1. LiBa3Cu2P3 (P-62m): r2SCAN+rVV10 magnetization M 0.0 μB/atom